Calculated properties

We ran r2SCAN on HSE06 geometries on F on O's site next to Y on Hf's site in HfSiO4 (I41/amd) (charge +1, spin 1/2, about Cs symmetry) and found that its sum of F atomic spin populations is 0.00 electrons, its sum of Hf atomic spin populations is -0.03 electrons, its sum of O atomic spin populations is 1.05 electrons, its sum of Si atomic spin populations is -0.03 electrons and its sum of Y atomic spin populations is 0.00 electrons.